DFT results

1. CaF2 (Fm-3m), N migration by the interstitial mechanism, path: the lowest for long-range travel, charge -1: HSE06 (remark: a rival form or path lies close; the supercell may bias an open shell's anisotropy; not checked against measurements) slope of the migration barrier with tensile biaxial strain in the (001) plane (minimum over orientations) -61 meV/%, slope of the migration barrier with tensile biaxial strain in the (001) plane (maximum over orientations) -43 meV/%, slope of the migration barrier with tensile strain under uniaxial stress along [110] (minimum over orientations) -29 meV/%, slope of the migration barrier with tensile strain under uniaxial stress along [110] (maximum over orientations) 6 meV/%
2. rhombohedral perovskite LAO, interstitial ruthenium (Ruᵢ) diffusion, path: the lowest for long-range travel, charge +1: PBEsol (remark: rough, as the host's stress is far from linear; a rival form or path lies close; the supercell may bias an open shell's anisotropy; an unconfirmed saddle; depends on the cell's size; not checked against measurements) slope of the migration barrier with tensile biaxial strain in the (001) plane 63 meV/%, slope of the migration barrier with tensile strain under uniaxial stress along [100] (minimum over orientations) -95 meV/%, slope of the migration barrier with tensile strain under uniaxial stress along [100] (maximum over orientations) 176 meV/%
3. anatase (titanium dioxide), interstitial silver (Agᵢ) diffusion, path: the lowest for long-range travel, charge +2: r²SCAN (remark: the supercell may bias an open shell's anisotropy; not checked against measurements) slope of the migration barrier with tensile biaxial strain in the (001) plane 41 meV/%, slope of the migration barrier with tensile strain under uniaxial stress along [100] (minimum over orientations) -96 meV/%, slope of the migration barrier with tensile strain under uniaxial stress along [100] (maximum over orientations) 129 meV/%
4. rutile germania (P4₂/mnm, no. 136), interstitial silver (Agᵢ) diffusion, path: the lowest for long-range travel along one line, charge +2: HSE06 (remark: the supercell may bias an open shell's anisotropy; not checked against measurements) slope of the migration barrier with tensile biaxial strain in the (001) plane -15 meV/%, slope of the migration barrier with tensile strain under uniaxial stress along [100] -4 meV/%